{"compound": "LaCaNaF6", "space_group": "P3", "method": "r²SCAN", "volume [A^3/atom]": 13.3}
{"compound": "K4IBrCl2F4", "space_group": "Amm2", "system": "-4.5% biaxial strain parallel to (001)", "method": "r²SCAN", "volume [A^3/atom]": 23.5}
{"compound": "4H-SnS2", "space_group": "P63mc", "system": "+5.4% shear strain between [0001] and [1-100]", "method": "HSE06+D3", "calculated E_g^dir [eV]": 2.518, "strain energy [meV/atom]": 1.104, "shear stress σ_s [GPa]": 0.246, "measured": "unstrained SnS2 (CdI2 type (C6), P-3m1): smallest direct gap 2.88 eV (direct transition, optical absorption)"}
{"compound": "Ga6P3Sb2As", "space_group": "Cm", "method": "PET-MAD-S 1.6 (machine-learned potential)", "Voigt–Reuss–Hill shear modulus [GPa]": 41.33, "Hill-averaged Young's modulus [GPa]": 102.2, "highest phonon frequency at q = 0 for the cell used in the calculation [cm-1]": 356.3, "mixing enthalpy with respect to Cm Ga2PAs and Cm Ga2PSb [meV/atom]": 1.582, "ν_H": 0.236, "Vickers hardness (empirical model) [GPa]": 6.241}
{"compound": "CuNi3Fe2", "space_group": "P4/mmm", "method": "EAM (force field)", "lowest optical-branch frequency at the BZ center (negative for an imaginary mode) [cm-1]": 99.18}
{"compound": "PbNa2S2", "space_group": "P-3m1", "method": "GGA-PBEsol", "volume [A^3/atom]": 23.9}
{"compound": "AlInScN3", "space_group": "P3m1", "system": "under uniaxial strain of -1.5% in the [1-100] direction", "method": "HSE", "calculated E_g^dir [eV]": 3.406}
{"compound": "NbAg3S2TeSe", "space_group": "Cm", "system": "+1% biaxial strain parallel to (001)", "method": "SevenNet-0 (machine-learned potential)", "strain energy [meV/atom]": 0.667, "average of the two in-plane principal stresses (tension taken as positive) [GPa]": 0.346}
{"compound": "ordered Sn0.5Si0.5C2", "space_group": "P1", "method": "HSE", "remark": "doubtful: the cells may differ in a second way, such as a distortion that only some of them made, so their differences needn't come from the stated change", "calculated band gap [eV]": 0.00}
{"compound": "InSbS", "space_group": "P21/m", "system": "at the lattice parameters of InAsS", "method": "r²SCAN+rVV10", "D(E) averaged from about 0.2 eV below to about 0.2 eV above E_F [states/eV per atom]": 0.255}
{"compound": "NbTiCN", "space_group": "P4mm", "method": "GGA-PBEsol", "remark": "without LO-TO splitting", "top zone-centre optical mode [cm-1]": 688}
{"compound": "Ba4NiPt", "space_group": "P2/m", "method": "AM05", "D(E) averaged from about 0.4 eV below to about 0.4 eV above E_F [states/eV per atom]": 0.657}
{"compound": "SnPd5P", "space_group": "P4/mmm", "method": "rev-vdW-DF2", "volume [A^3/atom]": 16.1}
{"compound": "VSc3O4Br4", "space_group": "Fmm2", "system": "pressurized to 6 GPa", "method": "rVV10", "remark": "without LO-TO splitting", "top zone-centre optical mode [cm-1]": 673}
{"compound": "NbAs2", "space_group": "C2/m", "system": "+1.5% biaxial strain parallel to (100)", "method": "PET-OMat-S (machine-learned potential)", "lowest optical-branch frequency at the BZ center (negative for an imaginary mode) [cm-1]": 125.9}
{"compound": "Au2MgGeS4", "space_group": "I-4", "method": "r²SCAN+D3(BJ)", "remark": "doubtful: it includes the strain energy of another functional's geometry", "E_form [eV/atom]": -0.52}